First-principles data

amorphous HfO2 film surface with an areal OH density of 6.7/nm², reaction Hf(NEtMe)4 → HfC12H32N4(H)* (in which the surface's O-H bond parts, with what it took from the surface in brackets; Hf(NEtMe)4 = tetrakis(ethylmethylamido)hafnium) at a full inhibitor layer of (dimethylamino)trimethylsilane (bound by SiMe3(NMe2) + H* → SiC3H9* + C2H7N; 2.5 per nm²), 1.19 nm² cell, gas at 10 Pa by transition-state theory on HSE06-D3(BJ)//r²SCAN+rVV10 (remark: not checked against measurements; a product has no bond to the surface, and might desorb; an unconfirmed saddle; one patch of a glass that a learned potential made; the product can fall back, so it assumes a further step that takes 1 s; with estimated vibrations) → log10 of the net rate per site in s⁻¹, ignoring competing reactions (150 °C) -12.3, log10 of the net rate per site in s⁻¹, ignoring competing reactions (250 °C) -13.5, log10 of the net rate per site in s⁻¹, ignoring competing reactions (350 °C) -14.3
clean TiN(100), reaction ZrCp(NMe2)3 → Zr(C5H5)(NMe2)2* + NMe2* (ZrCp(NMe2)3 = (cyclopentadienyl)tris(dimethylamido)zirconium) at a full inhibitor layer of aniline (bound by aniline → C6H6N* + ½ H2; 4.5 per nm²), 1.78 nm² cell, gas at 10 Pa by transition-state theory on r²SCAN+rVV10 (remark: not checked against measurements; from a constrained structure, not a true saddle; its electronic state is in doubt; the inhibitors move aside, over an unknown barrier; with estimated vibrations) → Arrhenius activation energy of the reaction from the adsorbed state (250 °C) 4.77 eV, log10 of the prefactor of the reaction from the adsorbed state in s⁻¹ (250 °C) 8.1, log10 of the rate constant of the reaction from the adsorbed state in s⁻¹ (250 °C) -37.9